Simulation summary

## Cr2LiNaO4 (P-1, no. 2), N_i^{0}, 32-atom cell
DFT (PBE) results
theoretical largest eigenvalue gap in the neighborhood of the Fermi level: 1.062 eV
theoretical highest occupied to lowest unoccupied eigenvalue gap: 1.062 eV

## Mg2O3Zn (P-6m2, no. 187), Cu_Mg (site 2 of 3), 25% Cu
TPSS results
theoretical largest eigenvalue gap in the neighborhood of the Fermi level: 0.278 eV
theoretical highest occupied to lowest unoccupied eigenvalue gap: 0.000 eV

## InGa5P6 (P3m1), neutral P-on-Ga antisite (site 4 of 5), 36-atom cell
HSE06@PBE results
theoretical largest eigenvalue gap in the neighborhood of the Fermi level: 0.439 eV
theoretical highest occupied to lowest unoccupied eigenvalue gap: 0.439 eV

## Cd6S5Se (P3m1)
HSEsol results
theoretical largest eigenvalue gap in the neighborhood of the Fermi level: 1.731 eV
theoretical highest occupied to lowest unoccupied eigenvalue gap: 1.731 eV

## Ca3F8Pb (Cmmm, no. 65), Cl_F (next to 3 Ca, 6 F and 1 Pb), 1 in 16
HSE06@PBE results
theoretical largest eigenvalue gap in the neighborhood of the Fermi level: 6.206 eV
theoretical highest occupied to lowest unoccupied eigenvalue gap: 6.206 eV

## α-cristobalite silica (P43212, no. 96), V_O^{0}, 24-atom cell
PBE0@PBE results
theoretical largest eigenvalue gap in the neighborhood of the Fermi level: 7.912 eV
theoretical highest occupied to lowest unoccupied eigenvalue gap: 7.912 eV
experiment: undoped SiO2 (amorphous, fused silica): band gap 9.0 eV (298 K)

## sodium nitrate (C2/c, no. 15), Si_N, 1 in 6
r2SCAN meta-GGA results
theoretical largest eigenvalue gap in the neighborhood of the Fermi level: 3.406 eV
theoretical highest occupied to lowest unoccupied eigenvalue gap: 0.117 eV

## vacancy-ordered double perovskite cesium tin(IV) iodide, Cl_I, 1 in 24
PBE0@PBE results
theoretical largest eigenvalue gap in the neighborhood of the Fermi level: 2.321 eV
theoretical highest occupied to lowest unoccupied eigenvalue gap: 1.730 eV

## Al5InN6 (Cm, no. 8), O_N (site 1 of 6), 1 in 18
DFT (PBE) results
theoretical largest eigenvalue gap in the neighborhood of the Fermi level: 2.164 eV
theoretical highest occupied to lowest unoccupied eigenvalue gap: 0.000 eV

## GeSi (Pm, no. 6), Si_Ge^{0} (site 1 of 4), 32-atom cell
HSE06 hybrid DFT results
theoretical largest eigenvalue gap in the neighborhood of the Fermi level: 0.969 eV
theoretical highest occupied to lowest unoccupied eigenvalue gap: 0.969 eV
experiment: Si0.5Ge0.5 (alloy, amorphous): optical gap 1.45 eV (film, hydrogenated a-Si,Ge:H, about 50 at.% Ge, glow discharge, Tauc plot)

## ScGe2NbO8 (I-4)
r2SCANh results
theoretical largest eigenvalue gap in the neighborhood of the Fermi level: 4.277 eV
theoretical highest occupied to lowest unoccupied eigenvalue gap: 4.277 eV

## n = 2 Ruddlesden–Popper O7Sr3Ti2
HSE06 hybrid DFT results
theoretical largest eigenvalue gap in the neighborhood of the Fermi level: 3.427 eV
theoretical highest occupied to lowest unoccupied eigenvalue gap: 3.427 eV
experiment: band gap 3.2 eV (layered perovskite)